| Crystal | Case | Method | Remark | Result |
|---|---|---|---|---|
| sapphire (Al$_2$O$_3$) | Au at an interstitial site (Au$_{i}$), charge state +1 | r²SCAN | such values missed their lab check, which had only other elements | Al 2p XPS binding energy shift from the pristine host (initial-state approximation, one atom 1.5 Å away from the defect center) 0.87 eV; Al 2p XPS binding energy shift from the pristine host (initial-state approximation, one atom 2.4 Å away from the defect center) 0.64 eV; Al 2p XPS binding energy shift from the pristine host (initial-state approximation, one atom 2.5 Å away from the defect center) 0.57 eV; Al 2p XPS binding energy shift from the pristine host (initial-state approximation, one atom 3.1 Å away from the defect center) 0.45 eV; Al 2p XPS binding energy shift from the pristine host (initial-state approximation, one atom 3.8 Å away from the defect center) 0.76 eV |
| AlN | C–B complex (C$_{N}$–B$_{Al}$), charge state -1 | r²SCAN | such values missed their lab check, which had only other elements | initial-state Al 2p core-level binding-energy shift relative to the perfect crystal, averaged over 3 atoms 2.4 Å from the defect center -1.01 eV; Al 2p XPS binding energy shift from the pristine host (initial-state approximation, one atom 2.8 Å away from the defect center) -0.36 eV; initial-state Al 2p core-level binding-energy shift relative to the perfect crystal, averaged over 2 atoms 3.1 Å from the defect center -0.36 eV; initial-state Al 2p core-level binding-energy shift relative to the perfect crystal, averaged over 2 atoms 3.2 Å from the defect center -0.42 eV; initial-state Al 2p core-level binding-energy shift relative to the perfect crystal, averaged over 2 atoms 3.5 Å from the defect center -0.41 eV |